DFT results

| Crystal | Symmetry | Case | Functional | Remark | Result |
|---|---|---|---|---|---|
| P (phosphorus) | Cmce | (0 0 1) slab, black-phosphorus-type structure, axes a < c < b, 17.9 Å slab, with a stepped cut in a cell of 3.30 × 10.68 Å, for the P atom 0.92 Å below the outermost atom | r2SCAN+rVV10 | - | Bader charge 0.01 e; shortest P-P distance 2.235 Å |
| WC (tungsten carbide) | P-6m2 | (01-12) slab, stepped WC-type slab (16.1 Å thick, 5.79 × 5.82 Å lateral cell), one of its two surfaces, W at 1.78 Å depth below the top atom | DFT (r2SCAN) | r2SCAN probably overstates the clean faces' magnetism | Bader charge 1.36 e; shortest W-C distance 2.103 Å |
| KTaO3 (potassium tantalate) | Pm-3m | (1 0 0) slab, cubic perovskite structure, 16.0 Å slab, with a stepped cut in a cell of 5.64 × 5.64 Å, for the outermost K atom | DFT (r2SCAN) | may depend on the slab's thickness | Bader charge 0.88 e; shortest K-O distance 2.824 Å |
| IrSi (iridium monosilicide) | Pnma | (1 0 0) slab, MnP-type structure, axes b < a < c, 16.6 Å slab, with a stepped cut in a cell of 6.50 × 7.06 Å at 63°, on one of the slab's two faces, for the Ir atom 0.65 Å below the outermost atom | DFT (r2SCAN) | - | Bader charge -1.08 e; shortest Ir-Si distance 2.297 Å |
| TaN (tantalum nitride) | Fm-3m | (1 0 0) slab, 15.4 Å slab, with a stepped cut in a cell of 3.11 × 6.22 Å, on one of the slab's two faces, for the outermost N atom | DFT (r2SCAN) | in r2SCAN the structure is unstable, or nearly so, even before it's strained; may depend on the slab's thickness; r2SCAN probably overstates the clean faces' magnetism; the clean faces are a reconstruction, which may need heat to form; the slab has begun to turn into another phase | Bader charge (the lower of its 2 distinct values) -1.77 e; Bader charge (the higher of its 2 distinct values) -1.37 e; shortest N-Ta distance (the lower of its 2 distinct values) 1.884 Å; shortest N-Ta distance (the higher of its 2 distinct values) 2.193 Å |
| TiAl3 (titanium trialuminide) | I4/mmm | (1 0 1) slab, D0₂₂, stepped cleavage, slab 17.4 Å thick, 5.06 Å × 7.40 Å oblique cell (73°), Al lying 0.76 Å under the outermost atom | DFT (r2SCAN) | r2SCAN probably overstates the clean faces' magnetism | Bader charge -0.28 e; shortest Al-Al distance 2.614 Å; atomic magnetic moment 0.00 μB |
| AlN (aluminum nitride) | P63mc | (01-12) slab, wurtzite-type slab 18.3 Å thick, stepped surface with cell edges of 6.21 and 7.96 Å enclosing 67°, for the aluminum atom 1.27 Å deeper than the top atom of one face | DFT (r2SCAN) | may depend on the slab's thickness | Bader charge 2.37 e; shortest Al-N distance 1.756 Å |
| Pt2Si (diplatinum silicide) | I4/mmm | (1 1 0) slab, step-cut slab, t = 16.7 Å, 2D cell 5.58 × 5.96 Å, Si atom nearest the vacuum | DFT (r2SCAN) | - | Bader charge 1.38 e; shortest Si-Pt distance 2.331 Å |
| MoP (molybdenum phosphide) | P-6m2 | (10-10) slab, WC-type structure, 16.8 Å slab, cut between atomic planes 1.87 Å apart, with P outermost on one side and Mo on the other, reconstructed in a cell of 6.36 × 6.47 Å, on the side cut with P outermost, for the Mo atom 1.04 Å below the outermost atom | DFT (r2SCAN) | r2SCAN probably overstates the clean faces' magnetism | Bader charge 0.87 e; shortest Mo-P distance (the lower of its 2 distinct values) 2.414 Å; shortest Mo-P distance (the higher of its 2 distinct values) 2.416 Å |
| MgO (magnesium oxide) | Fm-3m | (1 1 1) slab, step-cut slab, t = 17.0 Å, 2D cell parameters 5.93 Å, 5.93 Å and 60°, on one side, O at 0.95 Å inward of the atom nearest the vacuum | DFT (r2SCAN) | may depend on the slab's thickness | Bader charge -1.64 e; shortest O-Mg distance 1.877 Å |
| BP (boron phosphide) | F-43m | (1 0 0) slab, 18.1 Å asymmetric slab, cleavage between layers 1.13 Å apart, P outermost on one side, B on the other, 3.21 Å by 6.41 Å reconstructed cell, for the B at depth 1.05 Å on the P-terminated side | DFT (r2SCAN) | may depend on the slab's thickness | Bader charge 0.59 e; shortest B-P distance 1.957 Å |
| CeO2 (ceria) | Fm-3m | (1 1 0) slab, fluorite-type structure, 15.4 Å slab, stepped termination in a 3.85 × 10.88 Å cell, Ce atom 0.14 Å below the outermost atom | DFT (r2SCAN) | may depend on the slab's thickness | Bader charge 2.32 e; shortest Ce-O distance 2.187 Å |
| BeSe (beryllium selenide) | F-43m | (1 1 1) slab, step-cut slab, t = 20.9 Å, 2D cell parameters 7.31 Å, 7.31 Å and 60°, on one side, Be at 2.33 Å inward of the atom nearest the vacuum | DFT (r2SCAN) | may depend on the slab's thickness | Bader charge 1.61 e; shortest Be-Se distance 2.25 Å |